DFT results

T2-MgAl2C2 was studied in r2SCAN+rVV10, where its density equals 2.99 g/cm³, its energy above competing phases equals -40 meV/atom and its cohesive energy equals 5.14 eV/atom.

Within r2SCAN meta-GGA, CaBe(CO3)2 [P-4] is found to have a shear modulus of 13 GPa and a Young's modulus of 35 GPa.

Within HSE06 hybrid DFT, Pt2BPS2 [P21] is found to have a magnetic moment of 0.00 μB/atom.

Within the free ion's multiplets, L21 HoAg2In is found to have a free f ion's effective moment at 300 K of 10.5 μB.

SrMgSbH [P3m1] was studied in HSE06 hybrid DFT, where its calculated band gap equals 2.04 eV.

RhSeI [P3m1] was studied in rev-vdW-DF2, where its magnetic moment equals 0.00 μB/atom.

Within r2SCAN+rVV10, V6SeS11 [Pm] is found to have a formation energy of -1.02 eV/atom.

Within r2SCAN meta-GGA, CeGd2Au2 [Pbam] is found to have a calculated band gap of 0.00 eV.

Within r2SCAN+U, cobaltic fluoride [C2/c] (element: Li) is found to have a mean binding energy of Li in the voids of 4.85 eV per atom, a mean voltage on filling with Li of 4.85 V, a swelling on filling with Li of 6.0 %, a Li atoms taken up per formula unit of 0.5 and an energy above rivals once filled with Li of 36 meV per atom.

beryllium telluride [Pnma] was studied in HSE06 hybrid DFT, where its calculated band gap equals 2.57 eV. In experiments on BeTe (zinc blende, F-43m), the band gap is 2.8 eV (300 K, indirect, optical reflection).

Within r2SCAN+rVV10, Cs2AgFeBr6 [R-3m] is found to have a volume of 31.5 Å³/atom.

Ca2AlSi2 [P4/mbm] was studied in r2SCAN meta-GGA, where its calculated band gap equals 0.00 eV.

zirconium(I) chloride [R-3m] was studied in rev-vdW-DF2, where its magnetic moment equals 0.00 μB/atom.

CuCr2Se3Cl [R-3m] was studied in r2SCAN meta-GGA, where its magnetic moment equals 0.86 μB/atom. In the lab, CuCr2Se3Cl (spinel, Fd-3m) shows a saturation moment per atom of 0.629 μB.

Within r2SCAN+U, by a search for non-collinear orders, fluorite-type manganous fluoride is found to have a net moment with spins free to turn of 0.00 μB per formula unit.

Ca6Co9Ni4Sb [I4/mcm] was studied in r2SCAN meta-GGA, where its largest atomic moment equals 1.95 μB, its magnetisation equals 0.56 T, its size of the spin polarisation at Fermi level equals 57 % and its lead of parallel spins over the best other order equals 11 meV per magnetic atom.